r2SCAN+rVV10 gives Im-3m Li(110) on I41md NbP(101), fit 4 a shortest interatomic distance across the interface of 2.27 Å and a V_CPD of -2.15 eV.

r2SCAN+rVV10 predicts that the Nb(110)/MgAs₄(100) interface has a shortest interatomic distance across the interface of 2.54 Å and an interfacial dipole shift of 0.399 eV.

r2SCAN+rVV10 predicts that the TiRe(100)/AlInP₂(100) [zincblende (110)] interface has a shortest interatomic distance across the interface of 2.36 Å and an interfacial dipole shift of -0.260 eV.

r2SCAN+rVV10 predicts that I4/mmm Gd2BiO2(001) on Pnnm OsSb2(010) has a shortest interatomic distance across the interface of 2.94 Å and an interfacial dipole shift of -0.749 eV.

r2SCAN+rVV10 gives Pm-3m TmAu(110) on R-3c ScBO3(10-11) a shortest interatomic distance across the interface of 2.23 Å and an interfacial dipole shift of 1.02 eV.

r2SCAN+rVV10 predicts that the Pd₂Si(101̄0)/SrS(100) interface has a shortest interatomic distance across the interface of 2.32 Å and an interfacial dipole shift of 1.91 eV.

r2SCAN+rVV10 predicts that the MnSb(101̄0)/NaN₃(112̄0) interface has a shortest interatomic distance across the interface of 2.13 Å and an interfacial dipole shift of 2.42 eV.

r2SCAN+rVV10 predicts that Pm-3m NiAl(110) on P4/nmm BiOBr(001) has a shortest interatomic distance across the interface of 3.28 Å and an interfacial dipole shift of 0.0681 eV.